Simulation summary

When the (10-10) facet of 4H-carborundum (P63mc) (H-terminated 10.7 Å slab) is calculated with GGA-PBEsol, the valence band maximum below the vacuum level is 4.97 eV. We ran PBE+D3(BJ) on a sheet of InSe (R3m) (3 layers) and found that its valence band maximum below the vacuum level is 5.48 eV. Measurements on SnS2 (P-3m1) find an ionisation energy of 6.44 eV (single crystal, 300 K, slight surface contamination, possible band bending, XPS). When an isolated sheet of 4H-stannic sulfide (P63mc) (N = 3 layers) is calculated with HSE06@PBE, the valence band maximum below the vacuum level is 7.21 eV. We ran LDA on the (110) facet of MgSnS2 (P4/mmm) (film 5.6 angstroms in thickness) and found that its valence band maximum below the vacuum level is 4.30 eV. When the (11-20) facet of GaScN2 (R3m) (film 6.6 angstroms in thickness) is calculated with GGA-PBEsol, the valence band maximum below the vacuum level is 4.31 eV. We ran r2SCAN+D3(BJ)-ATM on the (010) surface of Ga3AlAs2P2 (Cm) (3.9 Å film) and found that its valence band maximum below the vacuum level is 5.73 eV. When an isolated sheet of CdSnS2 (R3m) (layer count 1) is calculated with r2SCAN+D3(BJ) (remark: doubtful), the valence band maximum below the vacuum level is 6.46 eV. When an isolated sheet of zirconium chloronitride is calculated with GGA-PBEsol, the valence band maximum below the vacuum level is 6.63 eV.